Formula & System & Method & Remark & Result \\
\hline
aqueous oxidation of the Si-Si bond of Si(BH3⁻)(SiH3)(OH)-SiH3 (a cluster model of silicon with boron) by peracetic acid & 3 further explicit waters, etchant at 1 mol/L, one-step oxidation & PBE0-D3(BJ)/SMD//B3LYP-D4 & this method missed its lab check & Gibbs free energy barrier at 25 °C (largest rise from the reactants or any preceding minimum) 92.1 kJ/mol; log10 of the Eyring rate constant per bond (s⁻¹) at 25 °C and 1 M etchant -3.4 \\
Ti–N bond cleavage in Ti(OH)$_3$-NHTi(OH)$_3$ (a cluster model of an oxidized titanium nitride surface) by H$_2$PO$_4$⁻ in aqueous solution & 3 further explicit waters, etchant at 1 mol/L, a path on which the metal first binds the new group & PBE0-D3(BJ)/SMD//B3LYP-D4 & this method missed its lab check; the metal has fewer neighbors than in many solids, so may react far more easily than its film; the metal may hold too few waters; ωB97M-V's barriers on metals are below measured ones; forms with a further bridge, which can be much lower, were left out & Gibbs free energy barrier at 25 °C (largest rise from the reactants or any preceding minimum) 23.8 kJ/mol; log10 of the Eyring rate constant per bond (s⁻¹) at 25 °C and 1 M etchant 8.6 \\
aqueous-phase Ge–H scission of GeH$_3$-H by HF & 3 further explicit waters, etchant at 1 mol/L, direct path with no adduct & LC-ωPBE-D3(BJ)/SMD//B3LYP-D4 & this method missed its lab check; ωB97M-V's barriers for Ge and SiGe are far above those from measured etch rates & Gibbs free energy barrier at 25 °C (largest rise from the reactants or any preceding minimum) 144.8 kJ/mol; log10 of the Eyring rate constant per bond (s⁻¹) at 25 °C and 1 M etchant -12.6 \\
Ge-Si bond oxidation by H$_2$O$_2$(aq) (SiGe under native oxide, cluster model Ge(OSiH$_3$)(SiH$_3$)$_2$-SiH$_3$) & 3 further explicit waters, etchant at 1 mol/L, an alternative to the lowest path found, multistep oxidation & ωB97M-V/C-PCM//B3LYP-D4 & this method missed its lab check; ωB97M-V's barriers for Ge and SiGe are far above those from measured etch rates & Gibbs free energy barrier at 25 °C (largest rise from the reactants or any preceding minimum) 105.8 kJ/mol \\
aqueous-phase rupture of the Ta–N linkage in TaO(OH)$_2$-NHTaO(OH)$_2$, a molecular model of surface-oxidised tantalum nitride, by water alone & 3 further explicit waters, in pure water, hydrolysis & ωB97M-V/SMD//B3LYP-D4 & this method missed its lab check; the metal has fewer neighbors than in many solids, so may react far more easily than its film; the metal may hold too few waters; ωB97M-V's barriers on metals are below measured ones; forms with a further bridge, which can be much lower, were left out & Gibbs free energy barrier at 25 °C (largest rise from the reactants or any preceding minimum) 43.8 kJ/mol; log10 k (Eyring, per bond, k in s⁻¹, 25 °C, pure water) 5.1 \\
aqueous cleavage of the Si-N bond of Si(OSi(OH)3)(OH)2-NHSiH3 (a cluster model of nitride with silica on it) by water (helped by H3PO4) & 3 further explicit waters, etchant at 1 mol/L, associative path & PBE0-D3(BJ)/SMD//B3LYP-D4 & this method missed its lab check; ωB97M-V's Si-N barriers are far below those from measured etch rates & Gibbs free energy barrier at 25 °C (largest rise from the reactants or any preceding minimum) 35.5 kJ/mol; log10 of the Eyring rate constant per bond (s⁻¹) at 25 °C and 1 M etchant 6.6 \\
HF-mediated Si–N bond breaking with H$_3$O⁺ participation in the Si(NH$_2$)$_3$-NHSiF$_3$ cluster model of SiN_x in aqueous media & 3 further explicit waters, etchant at 1 mol/L, its parts already together, an alternative to the lowest path found, associative path & ωB97M-V/C-PCM//B3LYP-D4 & this method missed its lab check; ωB97M-V's Si-N barriers are far below those from measured etch rates & Gibbs free energy barrier at 25 °C (largest rise from the reactants or any preceding minimum) 100.9 kJ/mol \\
Hf–O bond cleavage in Hf(OH)$_3$-OHf(OH)$_3$ (a cluster model of HfO$_2$) by F⁻ in aqueous solution & no further explicit waters, etchant at 1 mol/L, an alternative to the lowest path found, a path on which the metal first binds the new group & ωB97M-V/SMD//B3LYP-D4 & this method missed its lab check; the metal has fewer neighbors than in many solids, so may react far more easily than its film; the metal may hold too few waters; with so few waters the separated reactants lie too high, so the etchant seems too reactive; ωB97M-V's barriers on metals are below measured ones; forms with a further bridge, which can be much lower, were left out & Gibbs free energy barrier at 25 °C (largest rise from the reactants or any preceding minimum) 115.3 kJ/mol \\
the aqueous cleavage of the Si-N bond of SiF3-NHSiH3 (a cluster model of silicon nitride) by water (helped by F⁻) & 3 further explicit waters, etchant at 1 mol/L, an alternative to the lowest path found, associative path & ωB97M-V/C-PCM//B3LYP-D4 & this method missed its lab check; ωB97M-V's Si-N barriers are far below those from measured etch rates & Gibbs free energy barrier at 25 °C (largest rise from the reactants or any preceding minimum) 31.0 kJ/mol \\
splitting of the silicon–nitrogen bond of SiF$_2$-NH in the SiF$_2$NH(SiH$_2$NH)$_2$ ring, a molecular model of silicon nitride, on reaction with OH⁻ in water & 3 further explicit waters, etchant at 1 mol/L, associative path & ωB97M-V/C-PCM//B3LYP-D4 & this method missed its lab check; ωB97M-V's Si-N barriers are far below those from measured etch rates & Gibbs free energy barrier at 25 °C (largest rise from the reactants or any preceding minimum) 50.6 kJ/mol; log10 of the Eyring rate constant per bond (s⁻¹) at 25 °C and 1 M etchant 3.9 \\
the aqueous cleavage of the Si-O bond of SiH3-OSiH3 (a cluster model of hydrogen silsesquioxane) by water & 3 further explicit waters, in pure water, associative path & DLPNO-CCSD(T)/CBS//B3LYP-D4 plus ωB97M-V/SMD solvation & this method missed its lab check & Gibbs free energy barrier at 25 °C (largest rise from the reactants or any preceding minimum) 101.7 kJ/mol; log10 k (Eyring, per bond, k in s⁻¹, 25 °C, pure water) -5.0 \\
oxidation of a model Si(100) site by HO$_2$⁻ in water (Si-Si bond of SiHF-Si, edge of a Si10 cage with H caps) & 3 further explicit waters, etchant at 1 mol/L, multistep oxidation & ωB97M-V/SMD//B3LYP-D4 & this method missed its lab check & Gibbs free energy barrier at 25 °C (largest rise from the reactants or any preceding minimum) 29.0 kJ/mol; log10 of the Eyring rate constant per bond (s⁻¹) at 25 °C and 1 M etchant 7.7 \\